beta-magnesium molybdate, Sb replacing Mo (Sb_Mo) (site 2 of 2), 1 in 4 | SOGGA11 | substitution energy: 6.78 eV
tetragonal HfCoAl₂ (space group P4/mmm), neutral B interstitial defect (Bᵢ), 32-atom cell, from the pure elements | r2SCAN+rVV10 (remark: doubtful: it includes the strain energy of another functional's geometry) | E_form: 0.43 eV
rhombohedral Ga₄Al₃P₄As₃ (space group R3m) | SCAN+rVV10 | calculated widest DOS gap near the Fermi level EF: 1.512 eV | calculated occupied-unoccupied gap: 1.512 eV
monoclinic Ga₇AlP₃As₅ (space group Cm), N replacing P (N_P) (site 3 of 3), 1 in 6 | r2SCAN+SOC (remark: doubtful: it includes the strain energy of another functional's geometry) | substitution energy: 0.95 eV
V4W5 (space group I4/mmm), Ti substituting for V, 8.33% Ti | DFT-r2SCAN | a-axis lattice constant: 9.259 angstrom | c-axis length: 3.100 angstrom | ⟨dNN⟩ (dopant site, 8-fold coordination): 2.701 angstrom | relative change in volume per atom: 0.818 %
monoclinic VO₃ (space group C2/m) | BEEF-vdW | maximum spin magnetic moment on a single atom: 0.809 μB
tetragonal Pt₂Pd (space group I4/mmm), (110) surface, 3.9 Å film | EAM (force field) | surface energy γ: 2.21 J/m2
L1₁-ordered PtCu, Sn replacing Pt (Sn_Pt), 25% Sn | DFT-PBEsol | electronic DOS in a window of about ±0.4 eV centered on the Fermi energy: 0.325 states/eV per atom
LaRuNiAs2 (space group P4/nmm), (100) surface, 8.5 Å film | DFT (LDA) | work function: 4.25 eV
monoclinic RbTaSBr₄ (space group C2), neutral O interstitial defect (Oᵢ), 28-atom cell | HSE06+D3(BJ) | calculated widest DOS gap near the Fermi level EF: 2.312 eV | calculated occupied-unoccupied gap: 2.312 eV
orthorhombic Ca₃Zn₃Cd (space group Imm2) | DFT-r2SCAN | atomic volume: 25.3 Å3/atom
cubic MgYNiCu (space group F-43m), neutral Mg-on-Cu antisite (Mg_Cu), 32-atom cell, from the pure elements | DFT-PBEsol | E_form: 0.59 eV